hexagonal Hg1 Pt1 (0001) (space group P6/mmm, hexagonal) was studied in RPBE (remark: on the Pt3Hg side of (0001), next to Pt), where its DFT-RPBE O2 dissociation barrier starting from the gas-phase molecule equals 1.03 eV and its transition-state energy E_TS for dissociative adsorption of O2 with the RPBE functional equals 1.03 eV.